DFT results

[r2SCAN+rVV10] HfSTe [P2/m], sheet, 1 layer: cleaving energy = 0.31 J/m2
[r2SCAN] V4AuCuC2 [P-6m2], (11-20) surface, 5.8 Å film: density of states N(E) averaged over approximately E_F ± 0.2 eV = 0.853 states/eV per atom